* NaFeCrO4 (P4322): PBE+U E_f -1.84 eV atom⁻¹
* orthorhombic KBiNb₂O₆ (No. 38): SevenNet-l3i5 (machine-learned potential) E_f -2.06 eV atom⁻¹
* trigonal HfZrSe₃Te (No. 156): rev-vdW-DF2 E_f -1.23 eV atom⁻¹
* monoclinic As₄S₃Te₃ (No. 12): DFT (LDA) E_f -0.07 eV atom⁻¹
* tetragonal Sr₄Bi₂O (No. 139): SevenNet-l3i5+D3(BJ) (machine-learned potential) E_f -1.54 eV atom⁻¹
* tetragonal NbZrO₄ (No. 115): DFT (PBE) (remark: doubtful: it includes the strain energy of another functional's geometry) E_f -2.85 eV atom⁻¹
* tetragonal BaAl₄Si₃ (No. 123): SevenNet-l3i5 (machine-learned potential) E_f -0.16 eV atom⁻¹
* hexagonal TiTa (No. 187): DFT (PBEsol) E_f 0.16 eV atom⁻¹
* orthorhombic Ti₂TaRu₃Ge₃ (No. 38): DFT (PBE) E_f -0.53 eV atom⁻¹
* ZnAl2O4 spinel (Fd-3m): SevenNet-l3i5 (machine-learned potential) E_f -2.63 eV atom⁻¹; vs experimental value: formation enthalpy -2071 kJ/mol (298 K)
* tetragonal La₂NiSiS₆ (No. 123): DFT (r2SCAN) E_f -1.32 eV atom⁻¹
* cubic Nb₂CN (No. 227): vdW-DF (remark: doubtful: it includes the strain energy of another functional's geometry) E_f -0.94 eV atom⁻¹
* monoclinic GaBAl₄N₆ (No. 8): PET-MAD-S 1.6 (machine-learned potential) E_f -1.26 eV atom⁻¹
* trigonal NaMnGaF₆ (No. 163): PBE+U E_f -2.98 eV atom⁻¹
* hexagonal HfN (hafnium mononitride) (No. 194): DFT (r2SCAN) E_f -1.97 eV atom⁻¹; vs experimental value: HfN (B1, Fm-3m): formation enthalpy -88.2 kcal/mol, or -1.91 eV/atom (298 K)
* cubic vanadium monocarbide: DFT (r2SCAN) E_f -0.59 eV atom⁻¹; vs experimental value: formation enthalpy -101 kJ/mol, or -0.523 eV/atom (298 K)
* orthorhombic HfMnSi₂ (No. 31): DFT (PBEsol) E_f -0.59 eV atom⁻¹
* monoclinic CoNi₃Si₄ (No. 6): DFT (r2SCAN) (remark: doubtful: it includes the strain energy of another functional's geometry) E_f -0.47 eV atom⁻¹
* monoclinic SbB₃O₆ (No. 5): DFT (PBEsol) E_f -2.23 eV atom⁻¹
* tetragonal GaBP₂ (No. 115): DFT (r2SCAN) E_f -0.27 eV atom⁻¹
* rhombohedral ScInGa₂O₆ (No. 146): DFT (PBE) (remark: doubtful: it includes the strain energy of another functional's geometry) E_f -2.14 eV atom⁻¹
* trigonal HgGeNAs (No. 156): MS2 (remark: doubtful: it includes the strain energy of another functional's geometry) E_f 0.42 eV atom⁻¹
* orthorhombic LuTaO₄ (lutetium tantalate) (No. 31): SevenNet-0 (machine-learned potential) E_f -3.22 eV atom⁻¹
* trigonal GeSi₃ (No. 156): DFT (PBEsol) E_f 0.01 eV atom⁻¹
* Mo2Se3Te, sheet: DFT (PBE) E_f -0.57 eV atom⁻¹
* orthorhombic Ta₃Nb₂N₅ (No. 38): optB86b-vdW (remark: doubtful: it includes the strain energy of another functional's geometry) E_f -1.34 eV atom⁻¹
* tetragonal La₃Ti₂RuO₉ (No. 123): DFT (PBEsol) E_f -2.92 eV atom⁻¹
* Mg3ZnF8 (C2/m): LAK (remark: doubtful: it includes the strain energy of another functional's geometry) E_f -3.66 eV atom⁻¹
* orthorhombic HfSn₂GeO₈ (No. 35): DFT (LDA) E_f -2.49 eV atom⁻¹
* monoclinic Hf₅NbN₆ (No. 10): PET-OMat-S (machine-learned potential) E_f -1.68 eV atom⁻¹
* Ta2NbC3 (I4/mmm): DFT (r2SCAN) (remark: doubtful: it includes the strain energy of another functional's geometry) E_f -0.72 eV atom⁻¹
* tetragonal Zn₂Bi (No. 141): PET-MAD-S 1.6 (machine-learned potential) E_f 0.20 eV atom⁻¹